CuFePd2 (space group P4/mmm) by rev-vdW-DF2 → total magnetic moment per atom 0.87 Bohr magnetons per atom
Co3NPt (space group Pm-3m) by OFR2 → total magnetic moment per atom 1.01 Bohr magnetons per atom
Al3FeMn2 (space group P4/mmm), +6.75% [001]/[110] shear strain by optB86b-vdW → total magnetic moment per atom 0.68 Bohr magnetons per atom
Co5MnP (space group P4/mmm) by PBEsol+SOC → total magnetic moment per atom 0.29 Bohr magnetons per atom
Co4Ga3Mn (space group R-3m), -1.2% (0001) biaxial strain by DFT-r2SCAN → total magnetic moment per atom 0.71 Bohr magnetons per atom
FeO3Ti (space group Amm2) by DFT-PBEsol → total magnetic moment per atom 0.80 Bohr magnetons per atom
CoTi2 (space group I4/mmm), at a pressure of 4 GPa by DFT (LDA) → total magnetic moment per atom 0.00 Bohr magnetons per atom
Fe3GeNi4 (space group P4/mmm), at a pressure of 8 GPa by vdW-DF2 → total magnetic moment per atom 1.19 Bohr magnetons per atom
PrRuSi (space group P4/nmm), on the lattice of PrCoSi by MS-B86bl (remark: 4f moments left out) → total magnetic moment per atom 0.00 Bohr magnetons per atom
CrIr3 (space group Pm-3m), +0.75% (110) biaxial strain by LAK → total magnetic moment per atom 0.33 Bohr magnetons per atom
Al3Co2Rh (space group P4/mmm) by DFT-HSE06 → total magnetic moment per atom 0.17 Bohr magnetons per atom
ordered MnS0.75Te0.25 (space group Cm), at the lattice parameters of Cd4S3Te by DFT-r2SCAN → total magnetic moment per atom 2.50 Bohr magnetons per atom
Li2MnSe4Sn (space group I-4), -1.5% (001) biaxial strain by RS-DDH → total magnetic moment per atom 0.00 Bohr magnetons per atom
Cd2MnTe3 (space group P63mc) by SOGGA (remark: not the ground state) → total magnetic moment per atom 0.83 Bohr magnetons per atom
CuPdTi2 (space group P4/mmm), at the lattice parameters of Sc2PdCu by PBEsol+SOC → total magnetic moment per atom 0.33 Bohr magnetons per atom
NbCoGa2 (space group P4/mmm) by DFT-PBEsol → total magnetic moment per atom 0.08 Bohr magnetons per atom